Task: estimate the HSE06 on r2SCAN+rVV10 geometries result for perovskite BaTiO3 with 6 Y for Ba and 6 Al for Ti in 8 formula units (one quasi-random cell, stress-free, space group Cc) (remark: not checked against measurements).
Answer: calculated band gap 4.45 eV

Task: estimate the HSE06 result for the Li_{Al}-S_{N} associate in wurtzite AlN (No. 186) (minimum-energy configuration at every charge state) (remark: not checked against measurements).
Answer: transition level above valence band (0/-1) 1.31 eV, pressure coefficient of the transition level's height above the valence band (0/-1) -1 meV/GPa and pressure coefficient of the transition level's depth below the conduction band (0/-1) 45 meV/GPa

Q: What does PBEsol ΔSCF on r2SCAN+rVV10 geometries give for a surface Hf atom (bonded to 4 F and 4 O; 2.2 Å below the adsorbate-free surface's top heavy atom) beside intact adsorbed SiH3(NiPr2) on surface-fluorinated (1̄11)-oriented monoclinic HfO₂ (fluorine areal density 18.3 nm⁻²) (areal coverage of 0.76 per square nanometer) (remark: its lab check passed, but had no case like this; the surface is metastable, as it has a lower form; its calibration, in a metal, may not carry over; a bond of the surface opens; less sure, as electrons probably drifted into a level that the hole pulls down; less sure for a transition metal in a compound)?
A: The core-level Hf 4f7/2 binding energy (from the vacuum level of the adsorbate-free surface, calibrated to one measured line) is 24.35 eV.

Q: What does rev-vdW-DF2 give for the reaction CO* → C* + O* on Si-terminated ZrSi2(021) (axes c < a < b)?
A: The C-O distance in the transition state (breaking bond) is 1.86 Å, the magnitude of the transition state's imaginary frequency (rigid slab) is 410 cm-1, the net Bader charge on the adsorbate in the transition state is -2.84 e and the zero-point correction to the forward barrier is -0.06 eV.

Q: What does HSE06 on r2SCAN geometries give for a Ga atom (bonded to 4 O; 3.25 Å from the defect) at interstitial H (charge -1; as a hydroxyl; nearest metals Ga at 2.5 Å, Zn at 2.6 Å, Ga at 2.7 Å, Zn at 2.8 Å and Ga at 3.0 Å) in a-GaZnO (Ga:Zn = 5:1) (remark: such values missed their lab check; a learned potential made the glass; metals trap two of the electrons)?
A: The quadrupole coupling C_Q of ⁷¹Ga is 13.3 MHz.

Q: What does r2SCAN+rVV10 give for the short-circuited TiN(111)/wz-AlN(0001)/TiN(111) heterostructure with each electrode terminated by its Ti plane (8 cation planes thick, rock-salt TiN strained to fit the film, abrupt single-domain model, with 1/3 N removed for each outermost cation at its top interface, polarized toward the top interface, planes counted from the interface that the polarization points away from) (remark: not checked against measurements)?
A: The density of states at the Fermi level in cation plane 1 is 0.023 per eV per cation, the density of states at the Fermi level in cation plane 2 is 0.0013 per eV per cation, the density of states at the Fermi level in cation plane 3 is 0.00021 per eV per cation, the density of states at the Fermi level in cation plane 4 is 7.2e-05 per eV per cation, the density of states at the Fermi level in cation plane 5 is 0.00034 per eV per cation and the density of states at the Fermi level in cation plane 6 is 0.0036 per eV per cation.

Q: What does HSE06 give for the C_{Si}-C_{Si} associate in beta-Si₃N₄ (N↑ − N↓ equivalent to 1 μB at q = -1 and 0 μB at q = -2, higher-lying local minimum at q = -2) (remark: one charge is never the lowest (negative U); such barriers missed their lab check, and real ones can be far lower)?
A: The classical capture barrier from the configuration-coordinate curves (electron capture at charge -1) is 0.13 eV and the Marcus capture barrier (electron capture at charge -1) is 0.03 eV.

Task: estimate the RPBE//rev-vdW-DF2 result for the reaction Ru(C2H5)Cl3* → Ru(C2H4)Cl3* + H* on Al/Ru-terminated RuAl(110).
Answer: activation barrier from the adsorbed reactant 0.95 eV

Q: What does ωB97X-D3(BJ) give for the prereaction complex for the ligand exchange TaH(CH₃)₃Cl(g) + BH₃(g) → TaH₂(CH₃)₃(g) + BH₂Cl(g) (multiplicity = 1)?
A: The H-B Mayer bond order (additional bond between the two reactants) is 0.66 and the total Hirshfeld charge on the first reactant's atoms is 0.12 e.

Q: What does r2SCAN give for the Al_{Y}-Al_{Y} associate in cubic Y₂O₃ (charge 0, C1 symmetry, local vibrational mode: the 3rd highest of 3, mostly of atoms other than the defect's Al and Al) (remark: the structure may be metastable in r2SCAN; may lie within the host's longitudinal optical band)?
A: The share of the mode's kinetic energy (on an O 1.85 Å from the defect's Al, the higher in share of 2 such) is 0.32, the share of the mode's kinetic energy (on an O 1.86 Å from the defect's Al) is 0.18, the share of the mode's kinetic energy (on an O 1.82 Å from the defect's Al) is 0.06, the share of the mode's kinetic energy (on the defect's Al with the longer distance to its nearest O) is 0.05, the share of the mode's kinetic energy (on an O 2.04 Å from the defect's Al) is 0.04 and the share of the mode's kinetic energy (on a nearby O) is 0.04.

Q: What does r2SCAN+rVV10//rev-vdW-DF2 give for decomposition of adsorbed CH₃C to adsorbed CH₃ and adsorbed atomic carbon on the Ir(100) surface (remark: not checked against measurements)?
A: The reaction energy (each species adsorbed separately) is 0.27 eV.

Task: estimate the DD-r2SCAN result for the point defect Sr_{La} in A-type La₂O₃ (total spin moment of 2 μB in the +1 charge state and 1 μB in the 0 charge state) (remark: the same atoms are lower as another defect; the host also self-traps holes; such values missed their lab check).
Answer: vertical photoionization energy (hole release from charge +1) 2.04 eV

Task: estimate the r2SCAN+rVV10 result for Sr/1H-MoSe₂ monolayer with one upper-face Se monovacancy (one Sr atom, no substrate) (initial adsorption site, atom arriving from below) (remark: this method missed its lab check).
Answer: height above the sheet's mid-plane -3.68 Å

Task: estimate the r2SCAN result for the Si_{Ga}-V_{Ga} associate in zinc-blende GaP (defect charge of -2) (remark: such values missed their lab check, which had only other elements; one k-point can split like atoms by about 0.3 eV).
Answer: initial-state P 2p binding-energy shift from the perfect crystal (one atom 4.0 Å from the defect's centre) -0.04 eV, initial-state Ga 2p binding-energy shift from the perfect crystal (one atom 4.2 Å from the defect's centre) -0.75 eV, initial-state Ga 2p binding-energy shift from the perfect crystal (mean over 4 atoms 5.0 Å from the defect's centre) -0.78 eV and initial-state Ga 2p binding-energy shift from the perfect crystal (one atom 5.7 Å from the defect's centre) -0.75 eV

Task: estimate the HISS result for H_i in a-SnO₂ (Fermi energy at EC, chemical potential set by ½H₂) (remark: a learned potential made the glass; not checked against measurements; some of its traps are shallow in r2SCAN, and may ionise in a larger cell).
Answer: standard deviation over sites of the formation energy (charge -1) 0.50 eV

Task: estimate the optB88-vdW on rev-vdW-DF2 geometries result for an ordered monolayer of the alkyne C10H18 (R-C≡CH → RCC* + ½ H2, R = octyl) on pristine Ta(110) (remark: this kind of calculation missed its lab check).
Answer: packing density with the lowest energy per molecule (out of 3.72, 4.35 and 5.21) 3.72 molecules/nm²

Q: What does TASK give for the F-decorated O vacancy close to the interface of HfO₂ on Si(001) (a-HfO₂, 1.1 Å from interface 1 = upper Si(001) surface in contact with HfO₂) (remark: one site in one model; a metastable level in HSE06; includes a wider rearrangement of the stack; the same calculation in HSE06 missed its lab check)?
A: The transition level above valence band of Si (0/-1) is 0.27 eV.

Q: What does r2SCAN+rVV10//rev-vdW-DF2 give for the reaction SiH2Cl2* → SiH2Cl* + Cl* on Si-terminated TaSi2(10-12) precovered with 7.9 CH3O per nm² (1.53 nm² cell) (remark: the same calculation in rev-vdW-DF2 missed its lab check on clean surfaces' barriers; the surface itself rearranges; the layer rearranges into a lower form than its reference; an adsorbed state may be short-lived; it may split as it lands; the layer has a lower arrangement that the search missed; the saddle has no imaginary mode on a rigid slab; counts from the reactant's rearranged layer; the top may be too high, as its layer is in a higher form than the reactant's; the search may have missed a lower arrangement of the layer; may include a further rebuilding of the surface; a lower path, on which other bonds change too, may exist; the barrier may be too low, as DFT didn't follow the whole path)?
A: The activation barrier from the adsorbed reactant is 0.92 eV.

Task: estimate the HSE06 result for a V_N–F complex near the Al₂O₃/GaN(0001) interface (4.1 Å inside GaN from interface 1, Al₂O₃/GaN on the (0001) Ga face) (remark: one site in one model; not checked against measurements).
Answer: binding energy (positive if bound) relative to a free F atom (charge +2 before and after) 6.23 eV, binding energy (positive if bound) relative to a free F atom (charge +1 before and after) 3.91 eV, binding energy (positive if bound) relative to a free F atom (charge 0 before and after) 4.46 eV, binding energy (positive if bound) relative to a free F atom (Fermi level at the VBM of GaN) 5.70 eV, binding energy (positive if bound) relative to a free F atom (Fermi level at mid-gap of GaN) 5.07 eV and binding energy (positive if bound) relative to a free F atom (Fermi level at the CBM of GaN) 4.27 eV

Task: estimate the PBEsol on HSE06 geometries result for the point defect Tc_{Ti} in rutile TiO₂ (No. 136) (charge +2, spin 1/2, about C2 symmetry, nucleus: O with 3 Ti at 1.87 to 2.00 Å, 4.6 Å from the atom with the most spin, mean of 4 alike).
Answer: isotropic ¹⁷O hyperfine coupling a -1.14 MHz, axial ¹⁷O hyperfine coupling b (A∥ = a + 2b) -0.47 MHz, quadrupole coupling eQVzz/h of ¹⁷O 1.05 MHz and net spin on the atom (in its Voronoi cell) 0.002 electrons

Task: estimate the PBEsol on r2SCAN geometries result for Pt migration by the vacancy mechanism in Ti2AlN (P63/mmc) (on Al's site, paired with a vacancy of Al) (remark: the same calculation in r2SCAN missed its lab check).
Answer: activation energy of diffusion at a fixed vacancy concentration 0.82 eV

Task: estimate the RPBE//r2SCAN+rVV10 result for the etch step (*Si)GeH3 → *SiH + GeH2(g) (GeH2 leaving; once the site has reacted with 2 H2) on Si₀.₅Ge₀.₅(100)(2×1) with two H per dimer (one on each atom) (at the Ge initially coordinated to three H (1.53, 1.53, 1.54 Å) and one Si (2.40 Å), cleavage of its 1.53 and 2.40 Å bonds, 1.22 nm² surface cell) (remark: r2SCAN+rVV10 missed its lab check on barriers; a lower path may exist; one random arrangement of the alloy; the saddle covers only part of the step).
Answer: activation barrier 1.26 eV and overall barrier (largest rise from any state to a later one, desorption included) 1.26 eV

Q: What does r2SCAN on r2SCAN+rVV10 geometries give for the reaction Sn-O + NH3 → Sn-NH2 + H-O of one molecule with one Sn-O bond in amorphous ZnSnO3 (at one 2.04 Å bond picked as typical, with the attacked Sn bonded to 6 O, and the leaving O to 2 Sn and 1 Zn at angles of 127° and 128° to the bond) (remark: barely checked against measurements; a learned potential made the glass; other bonds change too; probably about 0.2 eV too low, to judge by coupled cluster on molecules; the search is unsure in glasses with a metal; includes a lasting rearrangement of the glass; a higher saddle may lie on the way)?
A: The transition-state energy (relative to the free gas and the empty glass) is 2.68 eV.

Task: estimate the PBEsol on HSE06 geometries result for La on Hf's site in HfZrO4 (Pc) (polar orthorhombic phase, Hf and Zr in alternate (001) planes, charge +2, spin 3/2, about C1 symmetry, nucleus: Zr with 7 O at 2.03 to 2.28 Å, 8.26 Å from the atom with the most spin) (remark: a lower, rearranged state exists; the defect's images may have set the spin's place; the isotropic part lacks core polarization).
Answer: axial ⁹¹Zr hyperfine coupling b (A∥ = a + 2b) -1.94 MHz